At the DFT (PBEsol) level, Mo2GeSn in R-3m shows a lowest optical phonon at the zone centre (negative if imaginary) of -40.37 cm⁻¹.

At the PET-OMat-S (machine-learned potential) level, Mo2NiGa in F-43m shows a formation energy of 0.10 eV per atom.